According to r2SCAN, a neutral Ca vacancy defect (12-fold site) in Ca₃Ag₂Al₉ intermetallic (#12) (28 atoms per supercell) has a mean radial shift ⟨Δr⟩ of the defect's first neighbours (negative if inward) of -0.047 Å and a maximum change in position of a host atom of 0.089 Å.
At the PBEsol level, a (001) film of HfGe (about 10 Å thick, with Si for the outermost Ge) shows an E_vac − EF of 3.69 eV.
At the r2SCAN+D3(BJ)-ATM level, Ga substituting for C in CN (#58) (substituted fraction x = 1/32) shows a ΔE_sub of 4.24 eV.
At the HSE06 level, a neutral As vacancy defect (site 2 of 2) in Ga₅NAs₄ (#44) (30-atom cell, μi = μi(pure element)) (remark: doubtful: it includes the strain energy of another functional's geometry) shows a defect formation energy of 3.08 eV.
According to PBEsol+DMFT, Ag substituting for Ni (site 2 of 2) in MnNi6Sb (P-6m2) (1 in 18) (remark: not the ground state) has a highest long-lived on-site d-electron moment in the paramagnetic (PM) phase of 3.705 μB and a maximum short-time (τ = 0) d-shell moment of 3.828 μB.
At the r2SCAN level, tantalum titanium carbide (Ta₂TiC₃) (#164) shows an a of 3.130 Å and a lattice constant c of 15.29 Å.
According to r2SCAN+rVV10, Au substituting for Zn (site 2 of 6) in MgZn₆Se₅Te₂ (#160) (substituted fraction x = 1/18) (remark: doubtful: the moment doesn't fit the electron count, so bands are partly filled on this k-mesh) has a net magnetic moment of the simulation cell (spin only) of 0.556 μB and a largest local magnetic moment (spin contribution) of 0.078 μB.
At the r2SCAN+SOC level, Pb substituting for Ta in tantalum tungsten molybdenum silicide (Ta₂WMo₂Si₃) (#15) (substituted fraction x = 1/8) (remark: doubtful: it includes the strain energy of another functional's geometry) shows a ΔE_sub of 5.08 eV.
According to r2SCAN, Ge substituting for Al in RbAlC₂O₆ (#148) (substituted fraction x = 1/4) has an a of 4.745 Å, a lattice constant c of 19.21 Å, an average nearest-neighbor distance at the 6-coordinate dopant site of 2.045 Å and a ΔV/V (per-atom volumes) of 2.506 %.
According to optB88-vdW, S substituting for O in barium titanium molybdenum oxide (Ba₂TiMoO₆) (#139) (substituted fraction x = 1/18) (remark: doubtful: it includes the strain energy of another functional's geometry) has a ΔE_sub of 4.27 eV.
At the PBEsol level, the (112̄0) surface plane of rubidium manganese vanadium bromide (RbMnVBr₆) (#149) (6.7-Å-thick slab) shows a net magnetization of 0.78 μ_B/atom.
At the r2SCAN level, the (101̄0) surface plane of Mg₃La₃Au₂In intermetallic (#189) (19.6-Å-thick slab) shows an E_vac − EF of 2.80 eV.
According to PBEsol, Al₃BN₂P₂ (#156) has an atomic volume of 13.1 Å³ per atom.
At the BLYP level, Zn3Cd5S8 (Cm) shows an average electron effective mass of 0.15 m_e.
According to OFR2, Zr₃NbBi intermetallic (#12) has a N(E) within ~0.2 eV of EF of 0.872 states/eV per atom.
According to r2SCAN+rVV10, TaSn3Te5SSe2 (Pm) has a mean shortest distance from S to any other atom of 2.431 Å and a mean shortest distance from Te to any other atom of 2.875 Å.
At the PET-MAD-S 1.6 (machine-learned potential) level, the (0001) surface plane of TaRu₃ intermetallic (#194) (8.7-Å-thick slab) shows a surface formation energy of 2.53 J m⁻².
At the r2SCAN+D4 level, a neutral O vacancy defect (4-fold site) in LiH₃O₂ (#12) (48 atoms per supercell) shows a computed maximum bandgap in the neighbourhood of the Fermi energy of 5.628 eV and a computed electronic gap between occupied and empty levels of 5.628 eV.
According to HSE06, Sr₂Zn₃InAl₄ intermetallic (#115) has a N(E) within ~0.4 eV of EF of 0.278 states/eV per atom.
At the BLYP level, the (112̄0) surface plane of rubidium chromium selenide (RbCrSe₂) (#160) (5.7-Å-thick slab) shows an ionisation energy of 2.72 eV.
According to r2SCAN-L, Sb substituting for Sn (4-fold site) in Sr₂Ag₄GaSn₃ intermetallic (#21) (substituted fraction x = 1/9) (remark: doubtful: it includes the strain energy of another functional's geometry) has a ΔE_sub of -0.27 eV.
According to PBEsol, a neutral Pt vacancy defect (site 3 of 5) in Y₃Pt₁₂Ga intermetallic (#123) (32 atoms per supercell) has a N(E) within ~0.4 eV of EF of 0.614 states/eV per atom.
According to r2SCAN+SOC, the (010) surface plane of yttrium tantalum nitride (YTaN₂) (#62) (4.8-Å-thick slab) (remark: doubtful: it includes the strain energy of another functional's geometry) has a surface formation energy of 2.13 J m⁻².
At the HSE06 level, the (11-20) surface of Th2N2Se (P-3m1) (8.0 Å film) shows a computed smallest direct gap of 2.443 eV.
At the PBEsol level, the (100) surface plane of Cd₂OSe (#36) (7.5-Å-thick slab) shows a surface formation energy of 0.34 J m⁻².
At the DD-r2SCANH level, a neutral N vacancy (next to 3 Si) in GeSi5N8 (I-4) (28-atom cell) (remark: doubtful) shows a computed maximum bandgap in the neighbourhood of the Fermi energy of 2.033 eV.
At the HSE06 level, Pb substituting for Sc in yttrium scandium indium nitride (YScIn₂N₄) (#10) (substituted fraction x = 1/4) (remark: doubtful: a missing or small moment may come from starting with too little spin, or none) shows a computed maximum bandgap in the neighbourhood of the Fermi energy of 1.407 eV, a computed electronic gap between occupied and empty levels of 0.000 eV, a net magnetic moment of the simulation cell (spin only) of 0.000 μB and a largest local magnetic moment (spin contribution) of 0.000 μB.
According to BEEF-vdW, Cu2Pd5 (C2/m) has a computed energy band gap of 0.00 eV.
At the r2SCAN level, vanadium substituting for Nb (next to 2 Hf, 10 Nb and 2 Ti) in HfTiNb₆ intermetallic (#65) (substituted fraction x = 1/24) shows an a of 6.618 Å, a b of 9.436 Å, a lattice constant c of 4.660 Å, an average nearest-neighbor distance at the 14-coordinate dopant site of 3.039 Å and a ΔV/V (per-atom volumes) of -0.644 %.
At the PBEsol level, MoPd₅ intermetallic (#189) shows an elastic stiffness c33 of 398.3 GPa, an elastic stiffness c44 of 40.70 GPa, a ν_VRH of 0.370, a vL (polycrystal) of 5.151 km/s, a polycrystalline transverse sound velocity of 2.338 km/s and an elastic-constant Debye temperature TD of 321.7 K.
According to mTASK, the (010) surface plane of RbBr₂Cl (#8) (10.2-Å-thick slab) has an electron affinity (EA) of 3.80 eV.
According to PBEsol, P substituting for Si (site 3 of 4) in Ge5Si2 (Cm) (1 in 12) has a ΔE_sub of 0.44 eV.